Simulation summary

compound	symmetry	functional	remark	mixing energy relative to ErAu$_2$Sn and ErRu$_2$Sn in the Fm$\bar{3}$m structure [meV atom⁻¹]
tetragonal Er$_2$RuAu$_3$Sn$_2$	P$\bar{4}$m2, #115	r²SCAN	doubtful: the cell and its end members may not have kept one structure	100.7